Simulation summary

| Compound | Space group | Method | Unscreened intraband plasma energy [eV] | Energy of the lowest plasmon mode [eV] | Percentage of solar radiation absorbed by an opaque slab [%] | Light transmittance τ_v of a 10 nm layer [%] | Average interband contribution to Im(ε) in the 800–2500 nm range |
|---|---|---|---|---|---|---|---|
| ZnCuPdZr | F-43m, no. 216 | r2SCAN | 4.65 | 13.53 | 43 | 39 | 34 |